1. one rhodium atom incorporated on the silicon sublattice of Ti5Si3 at 2.6 Å below the Si/Ti-terminated (0001) face: r²SCAN+rVV10 on rescaled rev-vdW-DF2 geometries (remark: the same calculation in rev-vdW-DF2 missed its lab check on pure metals; the slab may have a lower magnetic state) substitution energy (Rh taken from solid Rh, Si returned to solid Si) 0.82 eV, segregation energy (from the like site 5.1 Å deep, negative if this site is favored) -0.38 eV
2. In in place of one Si atom 2.3 Å below the Mo/Si-terminated tetragonal MoSi2(110) surface: rev-vdW-DF2 (remark: this method missed its lab check on pure metals) substitution energy (In taken from gaseous InH3 minus 3/2 H2, Si returned to solid Si) 0.33 eV, segregation energy (from the like site 4.5 Å deep, negative if this site is favored) 0.12 eV
3. one antimony atom incorporated on the silicon sublattice of TiSi at 3.4 Å below the Si/Ti-terminated (210) face, axes b < c < a: RPBE on rescaled rev-vdW-DF2 geometries (remark: the same calculation in rev-vdW-DF2 missed its lab check on pure metals) substitution energy (Sb taken from gaseous SbH3 minus 3/2 H2, Si returned to solid Si) 0.99 eV, segregation energy (from the like site 5.0 Å deep, negative if this site is favored) 0.08 eV
4. S_Ti defect at a depth of 1.3 Å in Si-terminated C49-TiSi2(021), a < c < b, S relaxes to an off-lattice position: rev-vdW-DF2 (remark: this method missed its lab check on pure metals; the real surface would probably be partly covered by its own adatoms; metastable, as the impurity lies lower away from the site) substitution energy (S taken from gaseous H2S minus H2, Ti returned to solid Ti) 1.97 eV
5. one In-for-Sc substitution 2.6 Å deep in ScSi(010) with Sc termination, b > a > c: rev-vdW-DF2 (remark: this method missed its lab check on pure metals; run without spin, though it may be magnetic) substitution energy (In taken from gaseous InH3 minus 3/2 H2, Sc returned to solid Sc) 0.73 eV, segregation energy (from the like site 4.8 Å deep, negative if this site is favored) 0.01 eV